DFT results

Q: What does DFT-PBEsol give for NaMgAs in #129 (remark: doubtful)?
A: The static ε_r is 17.8.

Q: What does DFT (LDA) give for CaSnO3 in R-3 (+1% uniaxial strain along [0001], other dimensions held)?
A: The computed E_g^dir is 3.250 eV.

Q: What does PBE0 give for NdOBr in Cmme (+1.5% uniaxial strain along [100])?
A: The magnetic moment is 0.00 μB per atom.

Task: estimate the DFT-PBE result for CuGaAsCl in #24 (pressurized to 4 GPa).
Answer: V/N 21.2 Å³ per atom